Computed values

* germanium (100) surface in the 2×1 reconstruction with one iodine atom at each end of every dimer, etch step (*Ge)2(*GeI)GeI + H2O(g) → (*Ge)2(*GeI)Ge(OH) + HI(g) (H2O replacing I), simulation box with 1.28 nm² in-plane area: transition-state theory on r²SCAN+rVV10 (remark: this method missed its lab check on barriers) log base 10 of the number of barrier crossings per second per open site from the gas at 25 °C and 1 Torr -11.7, log base 10 of the number of barrier crossings per second per open site from the gas at 250 °C and 1 Torr -6.1, log base 10 of the number of barrier crossings per second per open site from the gas at 600 °C and 1 Torr -2.9, log10 of the rate constant in s⁻¹ for reaction from the adsorbed state at 25 °C -6.1, log10 of the rate constant in s⁻¹ for reaction from the adsorbed state at 250 °C 1.5, log10 of the rate constant in s⁻¹ for reaction from the adsorbed state at 600 °C 5.5
* (101) surface of α-cristobalite SiO$_{2}$ with a single-silanol density of 4.9 nm⁻², etch step (*CH2)Si(CH3)3 + HF(g) → *CH3 + SiF(CH3)3(g) (HF breaking the last Si-C back bond), simulation box with 1.63 nm² in-plane area: transition-state theory on rev-vdW-DF2//r²SCAN+rVV10 (remark: r2SCAN+rVV10 missed its lab check on barriers) log base 10 of the number of barrier crossings per second per open site from the gas at 25 °C and 1 Torr -10.0, log base 10 of the number of barrier crossings per second per open site from the gas at 250 °C and 1 Torr -4.9, log base 10 of the number of barrier crossings per second per open site from the gas at 600 °C and 1 Torr -2.1, log10 of the rate constant in s⁻¹ for reaction from the adsorbed state at 25 °C -9.2, log10 of the rate constant in s⁻¹ for reaction from the adsorbed state at 250 °C 0.1, log10 of the rate constant in s⁻¹ for reaction from the adsorbed state at 600 °C 5.1
* 4H-SiC(0001) with a single hydrogen atom chemisorbed on each first-layer Si atom, etch step (*C)3Si• + PF5(g) → (*C)3SiF + PF4(g) (the dangling bond taking F from PF5), simulation box with 0.98 nm² in-plane area: transition-state theory on HSE06-D3(BJ)//r²SCAN+rVV10 with a ωB97M-V cluster correction (remark: r2SCAN+rVV10 missed its lab check on barriers; on the hexagonally stacked one of this polytype's two terraces; semilocal DFT tends to lower or remove radicals' barriers) log base 10 of the number of barrier crossings per second per open site from the gas at 25 °C and 1 Torr -10.2, log base 10 of the number of barrier crossings per second per open site from the gas at 250 °C and 1 Torr -4.7, log base 10 of the number of barrier crossings per second per open site from the gas at 600 °C and 1 Torr -1.5, log10 of the rate constant in s⁻¹ for reaction from the adsorbed state at 25 °C -2.7, log10 of the rate constant in s⁻¹ for reaction from the adsorbed state at 250 °C 3.9
* zb-ZnS(110) at one H$_{2}$S per top-layer Zn, with 1/3 of the H$_{2}$S dissociated into SH and H, reaction S-H* + WF6 → S-WF5* + HF (first ligand exchange), slab model with a 1.22 nm² lateral cell: transition-state theory on ωB97M-V//r²SCAN+rVV10 (remark: r2SCAN+rVV10 missed its lab check on barriers; the reference surface relaxed to a lower form) decadic logarithm of the rate per available site in 1/s, from the gas phase over the barrier, at 1 Torr and 100 °C -9.6, decadic logarithm of the rate per available site in 1/s, from the gas phase over the barrier, at 1 Torr and 200 °C -7.5, decadic logarithm of the rate per available site in 1/s, from the gas phase over the barrier, at 1 Torr and 300 °C -6.1, decadic logarithm of the rate per available site in 1/s, from the gas phase over the barrier, at 1 Torr and 400 °C -5.0, log10 of the rate constant in s⁻¹ from the adsorbed state at 100 °C -0.9, log10 of the rate constant in s⁻¹ from the adsorbed state at 200 °C 2.0
* H-terminated Si(110) (one H per surface Si atom), etch step (*Si)(*SiH)2Si• + CH2F2(g) → (*Si)(*SiH)2SiF + CH2F(g) (the dangling bond taking F from CH2F2), simulation box with 1.25 nm² in-plane area: transition-state theory on r²SCAN+rVV10 (remark: this method missed its lab check on barriers; semilocal DFT tends to lower or remove radicals' barriers) log base 10 of the number of barrier crossings per second per open site from the gas at 25 °C and 1 Torr -10.3, log base 10 of the number of barrier crossings per second per open site from the gas at 250 °C and 1 Torr -4.6, log base 10 of the number of barrier crossings per second per open site from the gas at 600 °C and 1 Torr -1.3, log10 of the rate constant in s⁻¹ for reaction from the adsorbed state at 25 °C -2.3, log10 of the rate constant in s⁻¹ for reaction from the adsorbed state at 250 °C 4.0
* amorphous Si$_{3}$N$_{4}$ surface terminated with 4.3 NH$_{2}$ and 4.3 NH per nm², etch step (*N)SiF3 + H2O(g) → *NH + SiF3(OH)(g) (H2O breaking the last Si-N back bond; once the site has reacted with 2 HF), Si center with bond distances of 1.58, 1.58 and 1.58 Å to F and 1.67 Å to N before reaction, 1.67 Å bond cleaved, 1.16 nm² simulation cell: transition-state theory on HSE06-D3(BJ)//r²SCAN+rVV10 (remark: r2SCAN+rVV10 missed its lab check on barriers; a lower path may exist; its edge-sharing tetrahedra may be unusually reactive; one patch of a glass that a learned potential made; one site of one small amorphous model; the surface is metastable, as it has a lower form) log base 10 of the number of barrier crossings per second per open site from the gas at 25 °C and 1 Torr -14.0, log base 10 of the number of barrier crossings per second per open site from the gas at 250 °C and 1 Torr -7.3, log base 10 of the number of barrier crossings per second per open site from the gas at 600 °C and 1 Torr -3.6, log10 of the rate constant in s⁻¹ for reaction from the adsorbed state at 25 °C -9.8, log10 of the rate constant in s⁻¹ for reaction from the adsorbed state at 250 °C -0.7, log10 of the rate constant in s⁻¹ for reaction from the adsorbed state at 600 °C 4.2
* hydroxylated monoclinic HfO2(-111), with 2.3 terminal OH and 2.3 bridging OH per nm², reaction O-Sn(NMe2)3* + H2O → O-Sn(NMe2)2(OH)* + HNMe2 (co-reactant's ligand exchange; following O-H* + Sn(NMe2)4 → O-Sn(NMe2)3* + HNMe2; the grafted Sn is bonded to two O of the surface), 1.31 nm² cell: transition-state theory on HSE06-D3(BJ)//r²SCAN+rVV10 (remark: r2SCAN+rVV10 missed its lab check on barriers; a higher saddle may lie on the way; the barrier may be largely the molecule's release from another site) decadic logarithm of the rate per available site in 1/s, from the gas phase over the barrier, at 1 Torr and 300 °C 1.1, decadic logarithm of the rate per available site in 1/s, from the gas phase over the barrier, at 1 Torr and 400 °C 1.3, log10 of the rate constant in s⁻¹ from the adsorbed state at 100 °C -4.5, log10 of the rate constant in s⁻¹ from the adsorbed state at 200 °C -0.6, log10 of the rate constant in s⁻¹ from the adsorbed state at 300 °C 1.9, log10 of the rate constant in s⁻¹ from the adsorbed state at 400 °C 3.7
* clean InAs(110), reaction AsH3(g) → AsH2* + H* (dissociative adsorption; AsH2 goes to the In atom and H to the As atom) at two bonded surface atoms (bare In and bare As), 1.57 nm² cell: transition-state theory on RPBE//r²SCAN+rVV10 (remark: r2SCAN+rVV10 missed its lab check on barriers) decadic logarithm of the rate per available site in 1/s, from the gas phase over the barrier, at 1 Torr and 400 °C -5.9, decadic logarithm of the rate per available site in 1/s, from the gas phase over the barrier, at 1 Torr and 550 °C -4.3, decadic logarithm of the rate per available site in 1/s, from the gas phase over the barrier, at 1 Torr and 700 °C -3.1